First-principles data

AuCu3-type YIn₃(111) surface, 5.3 Å thick layer; GGA-PBE (remark: doubtful); DOS within ~0.2 eV of E_F: 0.723 states/eV per atom